{"compound": "Ga2Mg3Ba2", "space_group": "C2/m", "method": "DFT-r2SCAN", "mean interband ε2 from 800 to 2500 nm": 23}
{"compound": "Ag2Ca5Si2", "space_group": "Cmce", "method": "DFT-r2SCAN", "mean interband ε2 from 800 to 2500 nm": 23}
{"compound": "niobium tin carbide (Nb2SnC)", "space_group": "C2/m", "method": "DFT-r2SCAN", "mean interband ε2 from 800 to 2500 nm": 34}
{"compound": "Sc2Al2Ge2C", "space_group": "I4/mmm", "method": "DFT-r2SCAN", "mean interband ε2 from 800 to 2500 nm": 22}
{"compound": "InNi2Tm4Ge4", "space_group": "C2/m", "method": "DFT-r2SCAN", "mean interband ε2 from 800 to 2500 nm": 24}
{"compound": "Tm5Si2Sb2", "space_group": "Cmce", "method": "DFT-r2SCAN", "mean interband ε2 from 800 to 2500 nm": 17}
{"compound": "Yb3Si5", "space_group": "P-62m", "method": "DFT-r2SCAN", "mean interband ε2 from 800 to 2500 nm": 28}
{"compound": "Th2IrI2", "space_group": "C2/m", "method": "r2SCAN+rVV10", "mean interband ε2 from 800 to 2500 nm": 10}
{"compound": "Cr2YbSi2", "space_group": "I4/mmm", "method": "DFT-r2SCAN", "mean interband ε2 from 800 to 2500 nm": 21}
{"compound": "Sc2InP", "space_group": "R-3m", "method": "DFT-r2SCAN", "mean interband ε2 from 800 to 2500 nm": 15}
{"compound": "ZnAu8Mg2", "space_group": "Immm", "method": "DFT-r2SCAN", "mean interband ε2 from 800 to 2500 nm": 59}
{"compound": "Ti4AlPN2", "space_group": "P-6m2", "method": "DFT-r2SCAN", "mean interband ε2 from 800 to 2500 nm": 38}
{"compound": "Ru5TiSc2Si2", "space_group": "P4/mbm", "method": "DFT-r2SCAN", "mean interband ε2 from 800 to 2500 nm": 18}
{"compound": "IrFe3Ta2", "space_group": "P63/mmc", "method": "DFT-r2SCAN", "mean interband ε2 from 800 to 2500 nm": 64}
{"compound": "Ti4Rh5Ga", "space_group": "P4/mmm", "method": "DFT-r2SCAN", "mean interband ε2 from 800 to 2500 nm": 29}
{"compound": "CuIr3Y2", "space_group": "R-3m", "method": "DFT-r2SCAN", "mean interband ε2 from 800 to 2500 nm": 49}
{"compound": "Au2YGe", "space_group": "Cmcm", "method": "DFT-r2SCAN", "mean interband ε2 from 800 to 2500 nm": 21}
{"compound": "GaPd12Hf3", "space_group": "P4/mmm", "method": "DFT-r2SCAN", "mean interband ε2 from 800 to 2500 nm": 18}
{"compound": "Ga3Pt9B4", "space_group": "P-62c", "method": "DFT-r2SCAN", "mean interband ε2 from 800 to 2500 nm": 31}
{"compound": "InIr4Y5", "space_group": "P4/mmm", "method": "DFT-r2SCAN", "mean interband ε2 from 800 to 2500 nm": 48}
{"compound": "Zn2Sc2Ge3", "space_group": "C2/m", "method": "DFT-r2SCAN", "mean interband ε2 from 800 to 2500 nm": 26}
{"compound": "Y4CAsS2", "space_group": "I4/mmm", "method": "DFT-r2SCAN", "mean interband ε2 from 800 to 2500 nm": 3.8}
{"compound": "Sb3Te2Se2", "space_group": "C2/m", "method": "r2SCAN+rVV10", "mean interband ε2 from 800 to 2500 nm": 18}
{"compound": "Y6SbP3Se2", "space_group": "C2/m", "method": "DFT-r2SCAN", "mean interband ε2 from 800 to 2500 nm": 2.1}